First-principles data

formula; space group; case; method; remark; surface energy γ [J/m^2]
Ti2RuSi2; P4/mbm, #127; (100) facet, d_slab = 12.3 Å; r2SCAN+rVV10; doubtful: it includes the strain energy of another functional's geometry; 2.64
Y2SSeH2; P-3m1, #164; (11-20) facet, d_slab = 9.4 Å; optB88-vdW; doubtful: it includes the strain energy of another functional's geometry; 1.31